Mo3Hg [Pm-3n]
functional: DFT (r2SCAN)
D$_{calc}$: 12.37 g/cc
energy relative to competing phases: 380 meV/atom
cohesive energy of the solid: 3.96 eV per atom
D(E$_F$): 0.51 per eV per atom

HNi$_2$O$_3$ [Cmc2$_1$]
functional: r2SCAN+U
V/N: 8.7 Å³/atom